DFT results

HfB (hafnium monoboride) (Cmcm, No. 63), (001) facet, film 11.2 angstroms in thickness / r2SCAN / surface energy γ 2.82 J/m^2
Ta2S3, thin film exposing the (110) face, around 11 angstroms thick, outermost tantalum swapped out for molybdenum / v2-sregTM / average DOS within approximately ±0.2 eV of the Fermi level 0.318 states/eV per atom / spin polarisation in the vicinity of the Fermi level 11.07 % / largest atomic spin magnetic moment 0.537 μB
YWO4 (Cmmm), (010) surface, 6.9 Å film / LDA / average DOS within approximately ±0.2 eV of the Fermi level 0.662 states/eV per atom
Zn2OS (I-42d) / r2SCAN / mean atomic volume 15.2 Å³ per atom
Zr4Ni4LiAg (P4/m, No. 83) / PBEsol / average DOS within approximately ±0.4 eV of the Fermi level 0.753 states/eV per atom / mixing enthalpy with respect to P4/mbm Zr2Ni2Ag and P4/mbm Zr2Ni2Li -3.766 meV/atom
Ba2Sr8Mg (001) surface (C2/m, No. 12), film 8.7 angstroms in thickness / r2SCAN / surface energy γ 0.48 J/m^2
K2PuCl6 (C2/m), (110) surface, 5.9 Å film / BEEF-vdW / largest atomic spin magnetic moment 4.331 μB
YC (yttrium monocarbide) (C2/m, No. 12) / PBEsol / average DOS within approximately ±0.4 eV of the Fermi level 0.532 states/eV per atom
Ta3Nb2TiC6 (P-1), B substituting for C (next to 2 Nb, 3 Ta and 1 Ti), 1 in 12 / SG4 (remark: doubtful: it includes the strain energy of another functional's geometry) / ΔE_sub 0.20 eV
VMoNi14 (Imm2, No. 44) / N12 / theoretical band-gap energy 0.00 eV
MgAu5Al (P4/mmm), Ag substituting for Au (12-fold site), 1 in 20 / AM05 (remark: doubtful: it includes the strain energy of another functional's geometry) / ΔE_sub 0.20 eV
InPb2I5 (Fmmm, No. 69), neutral native I interstitial, calculated in a cell of 32 atoms / HSE06 / theoretical largest Eg near the Fermi energy 1.082 eV / theoretical E_LUMO − E_HOMO 0.000 eV
Sr2Zr2Sb2OF2 (100) surface (I4/mmm, No. 139), film 6.5 angstroms in thickness / r2SCAN / surface energy γ 1.05 J/m^2
alpha-calcium fluoride, Cr substitutional on Ca, substituted fraction x = 1/8 / PBEsol / total spin moment per cell 4 μB / largest atomic spin magnetic moment 3.352 μB
Mg3Ga, thin film exposing the (111) face, around 12 angstroms thick, outermost gallium swapped out for tin / MVS (remark: doubtful: the run may have ended in a false, metastable or unconverged electronic or spin state) / work function Φ 3.59 eV
V4CrIr5 (101) surface (P4/mmm, No. 123), film 10.7 angstroms in thickness / r²SCAN-L / theoretical band-gap energy 0.00 eV